Computed values

PET-OMAD-S (machine-learned potential) predicts that NbRu2Al [Fm-3m, No. 225] (at 9 GPa) has a Voigt–Reuss–Hill shear modulus of 139.0 GPa, a Hill-averaged Young's modulus of 355.8 GPa, a single-crystal elastic constant C11 of 454.9 GPa, a single-crystal elastic constant C12 of 176.8 GPa, a single-crystal elastic constant C44 of 138.9 GPa and a ν_H of 0.280.